Computed values

With transition-state theory on optB88-vdW//r2SCAN+rVV10, we obtain for the reaction MoCl5 → MoCl5* (between the inhibitors) at a full inhibitor layer of butylamine (bound by BuNH2 → C4H10N* + ½ H2; 6.1 per nm²), less one molecule per cell, on clean W(110) surface (supercell area 1.48 nm², p_gas = 10 Pa) (remark: not checked against measurements; from a constrained structure, not a true saddle; the adsorbed precursor is ionized, so this holds only at about one per cell; the top may be a constrained point on the way into the layer; with estimated vibrations) a log10 of the rate constant of the reaction from the adsorbed state in s⁻¹ (400 °C) of 5.4.

With r2SCAN+rVV10 with HSE06 band edges, we obtain for sodium in an interstitial position in zinc telluride (F-43m) (best-case growth conditions for incorporation, μ_Na = -1.13 eV with the elemental standard state as zero) (remark: a lower state may be missing; not checked against measurements) a formation energy with Fermi level at valence band top (charge +1) of -0.20 eV and a formation energy with Fermi level in mid gap of 0.96 eV.

With HSE06-D3(BJ) on r2SCAN+rVV10 geometries, we obtain for a bilayer of WSSe (S-W-Se from the bottom) midway between AbA BcB and AbA CaC stacking (sites lettered from the bottom, anions in capitals) (remark: not checked against measurements; sensitive to the layer spacing, which this method didn't relax) an energy relative to AbA BcB stacking of 32.07 meV per unit cell.

With B3LYP-D4/C-PCM, we obtain for the second transition state in the aqueous cleavage of the Si-O bond of SiH-O at a corner of the cage Si4O6, whose other corners bear H (a cluster model of hydrogen silsesquioxane) by water (3 further explicit waters, in pure water, associative path; at this point: 2 H transfers) a Si-O distance (bond to the leaving group) of 1.695 Å and a magnitude of the imaginary frequency of 526 cm-1.

Calculations on an In atom (bonded to 5 O; 3.20 Å from the defect) at interstitial H (charge +1; as a hydroxyl; nearest metals In at 2.6 Å, In at 2.6 Å, In at 2.9 Å, In at 3.2 Å and Ga at 3.4 Å) in a-InGaO (In:Ga = 2:1) with HSE06 on r2SCAN geometries (remark: such values missed their lab check, which had only other elements; a learned potential made the glass) yield a quadrupole coupling C_Q of ¹¹⁵In of 283 MHz.

With PBEsol ΔSCF on r2SCAN+rVV10 geometries, we obtain for a C atom (in C3H8AlO2; bonded to 3 H and C; one of 2 alike) of the adsorbed product of the step O-AlMe(OiPr)* + H2O → O-Al(OH)(OiPr)* + CH4 (earlier: AlMe2(OiPr) monomer binds at O-H and loses Me as CH4) on amorphous InGaZnO4 with 6.9 OH per nm² (coverage 0.86 per nm²) (remark: not checked against measurements; one small patch, and a learned potential made the glass; the surface is metastable, as it has a lower form; the product may have lower forms) a core-level C 1s binding-energy shift (relative to C bonded to 3 H and C in gaseous AlMe2(OiPr)) of -0.64 eV.

Calculations on a neutral Cl atom interacting with a neutral Mo atom in vacuum (lowest potential curve found, separated-atom asymptote set to zero) with scalar-relativistic CCSD(T) (remark: not checked against measurements) yield an interaction energy (0.3 Å apart) of 5113.6 eV, an interaction energy (0.35 Å apart) of 3568.8 eV, an interaction energy (0.4 Å apart) of 2515.0 eV, an interaction energy (0.45 Å apart) of 1788.9 eV, an interaction energy (0.5 Å apart) of 1310.4 eV and an interaction energy (0.6 Å apart) of 758.8 eV.

With r2SCAN-D4//ωB97X-D3(BJ), we obtain for the gas-phase reaction MoOF4 + cyclo[OSiH2OSiH2OSiH2OSiH2] → MoO(OSiH2OSiH2OSiH2OSiH2F)F3 (second reactant: a molecular model of a siloxane ring of four Si; surface modeled: silica) (remark: not checked against measurements; the new group bends back onto the metal, which a surface may not allow) a reaction enthalpy at 298 K of -65.8 kJ/mol.

With ωB97M-V//ωB97X-D3(BJ), we obtain for B(SH)2⁺ → B(SH)⁺ + SH (gas phase) (remark: not checked against measurements) a dissociation energy at 0 K of 5.69 eV.

With PBE0-D3(BJ), we obtain for gaseous GaCl2(OCH2CF3) a shortest Ga-Cl distance (centre to ligand) of 2.095 Å, a longest Ga-Cl distance (centre to ligand) of 2.109 Å, a Ga-O distance (centre to ligand) of 1.770 Å, an intrinsic atomic orbital charge on the central Ga of 0.98 e and a Bader charge on the central Ga of 1.72 e.

With r2SCAN+rVV10//rev-vdW-DF2, we obtain for the reaction SiCl3F* → SiCl3* + F* on Si-terminated C49-TiSi2(021) (axes a < c < b) (remark: not checked against measurements) a reaction energy (each species adsorbed separately) of -0.64 eV.

With r2SCAN ΔSCF, we obtain for an arsenic substitutional on oxygen in monoclinic zirconia (charge -1, on the O site with 3 Zr at 2.05 to 2.16 Å, atom: Zr with 6 O at 2.07 to 2.35 Å and 1 As at 2.47 Å, 2.5 Å from the defect) (remark: such values missed their lab check, which had only other elements) a core-level Zr 3d binding-energy shift (relative to the perfect crystal) of -1.16 eV, an initial-state part of the Zr 3d shift (relative to the perfect crystal) of -0.65 eV and a final-state (screening) part of the Zr 3d shift (relative to the perfect crystal) of -0.51 eV.

With GGA-PBEsol, we obtain for perovskite-phase SrHfO3 with 1 yttrium substituted for hafnium and 1 hydrogen interstitial for every 8 formula units (stress-free P1 cell, most stable ordering found, pseudocubic frame with a ≤ b ≤ c, single-domain state at 0 K, strain held fixed) (remark: the same calculation in r2SCAN+rVV10 missed its lab check; the cell is polar, so this may be a frozen ferroelectric's response) a lowest principal static permittivity of 25.7, a middle principal static permittivity of 30.5 and a highest principal static permittivity of 38.2.

Calculations on the reaction O-H* + SiMe3(NC4H8) → O-SiMe3* + pyrrolidine (first ligand exchange) on (0001)-oriented α-Al2O3 with a hydroxylated surface, 15.3 bridge-bonded OH per nm² (1.37 nm² surface cell) with r2SCAN+rVV10 (remark: this method missed its lab check on barriers) yield an activation barrier (from the adsorbed state) of 2.03 eV, a transition-state energy (relative to the separated reactants) of 1.13 eV, a reverse barrier (from the adsorbed products) of 2.06 eV and an overall barrier (largest rise from any state to a later one, desorption included) of 2.03 eV.

With B2GP-PLYP-D3(BJ)//ωB97X-D3(BJ), we obtain for the gas-phase dissociative ionization e⁻ + Hnacnac → CH3NHC(CH2)CHC(CH3)NCH3⁺ (rearranged) + H + 2 e⁻ (parent molecule: N,N'-dimethyl-2,4-pentanediimine (enamine)) (remark: this method's mean absolute error is over its lab check's limit) a thermochemical threshold energy at 0 K of 10.36 eV.

With PBE0-D3(BJ) on r2SCAN+rVV10 geometries, we obtain for one triplet O2 molecule in porous organosilicate glass (SiCOH) with two methyl groups to three Si (modelled as Si27C18O45H54) (at one cell's bottleneck, centred 2.66 Å from the nearest atom of the undisturbed glass, closest contact O to H 2.69 Å) (remark: not checked against measurements; the glass is a bond-switching model; the search can miss sites where the gas takes an electron or reacts; the top is approximate, as no saddle converged) a barrier to permeation (highest point of the easiest path through the glass, relative to the free gas) of -0.11 eV and a barrier to diffusion (highest point of the easiest path through the glass, relative to the lowest site) of 0.05 eV.

Calculations on the elementary step Nb(CH3)3Cl2* + SiH3* → Nb(CH3)3Cl* + SiH3Cl* on Si-terminated NbSi2(10-12) with harmonic transition-state theory on optB88-vdW//rev-vdW-DF2 (remark: the same calculation in rev-vdW-DF2 missed its lab check on barriers; the barrier may be too low, as DFT didn't follow the whole path) yield a log10 of the forward rate constant in s⁻¹ (200 °C, per site at unit coverages) of 3.1, a log10 of the forward rate constant in s⁻¹ (300 °C, per site at unit coverages) of 5.0, a log10 of the forward rate constant in s⁻¹ (400 °C, per site at unit coverages) of 6.4 and a log10 of the backward rate constant in s⁻¹ (300 °C, per site at unit coverages) of 5.4.

Calculations on N on Si's site in diamond cubic Si (Fd-3m) (in its lowest form at each charge) with DD-r2SCAN yield a relaxation volume (charge -1, Fermi level at the valence band top) of -21.3 Å³, a relaxation volume (charge -1, Fermi level at the conduction band bottom) of -18.6 Å³, a slope of the formation energy with tensile biaxial strain in the (001) plane (charge -1, Fermi level at the valence band top) of 167 meV/%, a slope of the formation energy with tensile strain under uniaxial stress along [110] (charge -1, Fermi level at the valence band top, minimum over orientations) of 2 meV/% and a slope of the formation energy with tensile strain under uniaxial stress along [110] (charge -1, Fermi level at the valence band top, maximum over orientations) of 154 meV/%.

With r²SCAN, we obtain for the oxygen self-interstitial adjacent to the oxygen self-interstitial in monoclinic gallium oxide (charge state +2, at the O site coordinated by 3 Ga at 1.84–1.94 Å) (remark: such values missed their lab check) an initial-state O 1s binding-energy shift from the perfect crystal (one atom 0.7 Å from the defect's centre, the lower in value of 2 sorts there) of 5.80 eV, an initial-state O 1s binding-energy shift from the perfect crystal (one atom 0.7 Å from the defect's centre, the higher in value of 2 sorts there) of 6.03 eV, an initial-state O 1s binding-energy shift from the perfect crystal (one atom 1.8 Å from the defect's centre, the lower in value of 2 sorts there) of 3.39 eV, an initial-state O 1s binding-energy shift from the perfect crystal (one atom 1.8 Å from the defect's centre, the higher in value of 2 sorts there) of 4.20 eV, an initial-state O 1s binding-energy shift from the perfect crystal (one atom 2.5 Å from the defect's centre) of 0.49 eV and an initial-state O 1s binding-energy shift from the perfect crystal (one atom 2.6 Å from the defect's centre) of 0.81 eV.

Calculations on cobalt in an interstitial position in titanium carbide (Fm-3m) with r²SCAN yield a Bader charge of Co of 0.26 e, a magnetic moment of Co of 1.20 μB, a relaxation volume of 17.1 Å³, a shortest Co-C distance of 1.91 Å and a shortest Co-Ti distance of 2.18 Å.

With r2SCAN+rVV10 on rescaled PBEsol geometries, we obtain for the [-12-10] step on the (10-10) surface of ruthenium (P6_3/mmc) (single-height step modelled by the stepped (40-41) surface without reconstruction, terraces 16.9 Å across ending in two closely spaced planes, edge termination most favoured by PBEsol, whose most undercoordinated atom is 8-coordinate Ru) (remark: run without spin, though a magnetic state lies lower; such dipoles came out smaller than the few measured ones) a step dipole moment per period (positive if it lowers the work function) of -0.031 D.

With r²SCAN, we obtain for a molybdenum substitutional on silicon in nickel monosilicide (Pnma) a relaxation volume (192-site supercell) of 4.0 Å³, a distance from the defect atom to the nearest Ni atom of 2.39 Å, a displacement of the Mo defect atom from the center of its site of 0.37 Å and a Bader charge of the Mo defect atom of 0.74 e.

Calculations on wurtzite ZnO with Na on 16.7% of the cation sites and Ga on 16.7% of the cation sites (stress-free, one quasi-random Zn32Na8Ga8O48 cell) with r2SCAN+rVV10 (remark: not checked against measurements) yield a longitudinal sound speed along c at open circuit of 5.98 km/s.

Calculations on an In atom (bonded to 6 O at 2.10 to 2.39 Å) in amorphous InGaZnO_x (In/Ga/Zn molar ratio 4/2/3) (pristine structure from quench run 1) with r²SCAN (remark: such values missed their lab check, which had only other elements; a learned potential made the glass) yield a quadrupole coupling C_Q of ¹¹⁵In of -224 MHz and a field-gradient asymmetry η of 0.54.

Calculations on LiRhIn2 (Fm-3m) with RPBE + Boltzmann transport (remark: the same calculation in r2SCAN missed its lab check) yield an electron mean free path at 295 K, as ρλ over the phonon-limited resistivity of 9.36 nm and a current-weighted electron mean free path at 295 K of 9.75 nm.

With r2SCAN+rVV10, we obtain for I41/amd TiO2 (anatase) as a freestanding (112) slab 6 cation layers thick (with 3 adsorbed HF per face in a 29 Å² surface unit cell) (remark: not checked against measurements; these methods wrongly put other TiO2 phases below rutile) an energy relative to the bulk rutile (P42/mnm) phase and free HF at 0 K of -323.2 meV per cation and an energy of the crystal that it was cut from relative to the bulk rutile (P42/mnm) phase of -4.3 meV per cation.

Calculations on solid W(C5H5)(CF3)(CO)3 (CF3 has SMILES F[C-](F)F) (molecular crystal, space group P1, 1 formula unit per primitive cell, hypothetical packing copied from the Mo analogue) with r2SCAN-D4//rev-vdW-DF2 (remark: the same calculation in rev-vdW-DF2 missed its lab check on differences between like compounds; melting and decomposition are ignored; this method overstates metal-organics' vapor pressures, on average over tenfold) yield a log10 of the vapor pressure in Pa (25 °C) of 0.0, a log10 of the vapor pressure in Pa (50 °C) of 1.2, a log10 of the vapor pressure in Pa (100 °C) of 3.1, a log10 of the vapor pressure in Pa (150 °C) of 4.6 and a sublimation temperature at a vapor pressure of 1 Torr of 346 K.

With HSE06 on r2SCAN+rVV10 geometries, we obtain for an (100)-oriented 180° domain boundary in polar orthorhombic HfO2, space group Pca2_1 (tetragonal pattern retained, polar layers in registry, +2% biaxial strain perpendicular to the polar axis) (remark: not checked against measurements) a calculated band gap (of a single domain, on the supercell's k-mesh) of 6.1 eV, a calculated band gap (with the walls, on the supercell's k-mesh) of 6.0 eV, a valence band edge relative to a single domain's of 0.03 eV and a conduction band edge relative to a single domain's of -0.04 eV.

Calculations on WI4 adsorbed on Si-terminated t-WSi2(112) with rev-vdW-DF2 (remark: the surface itself rearranges; some starts fell apart, so it may be short-lived) yield a zero-point energy change on adsorption of 0.01 eV, a net Bader charge on the adsorbate of -0.80 e, a work function change on adsorption (one adsorbate per 1.24 nm²) of 0.12 eV and a highest harmonic wavenumber of the adsorbate of 166 cm-1.

Calculations on an O atom (bonded to C, and to 2 Mo of the surface; O-C 1.30 Å, O-surface Mo 2.17 to 2.21 Å) of intact adsorbed W(CO)6 on Mo(110), with half a layer of O in threefold hollows (2×1) (coverage 0.89 per nm²) with PBEsol ΔSCF on r2SCAN+rVV10 geometries (remark: its lab check passed, but had no case like this; at best metastable, as a reacted form is lower) yield a core-level O 1s binding energy (from the Fermi level, calibrated to one measured line) of 531.80 eV.

Calculations on a free-standing 0.76 nm diameter [100] nanowire of TiSi (Pnma) (20 atoms per repeat, as Ti10Si10) with r²SCAN (remark: magnetic here, unlike the bulk, perhaps spuriously; functionals differ widely on its moments) yield a density of states at the Fermi level of 0.632 states/(eV atom).

Calculations on an intermediate of the gas-phase reaction Al(CH3CH(CH3)O)(CH3)2 + cyclo[OSiH2OSiH2OSiH2] → Al(OSiH2OSiH2OSiH2OCH(CH3)2)(CH3)2 (singlet, with both the old and the new bonds; second reactant: a molecular model of a siloxane ring of three Si; surface modeled: silica) with PW6B95-D3(BJ)//ωB97X-D3(BJ) (remark: not checked against measurements) yield an enthalpy at 298 K relative to the separated reactants of -98.2 kJ/mol.